Computed values

compound & symmetry & method & net magnetization [Bohr magnetons per atom] \\
\hline
IrSbS & P21/c & DFT (r2SCAN) & 0.00 \\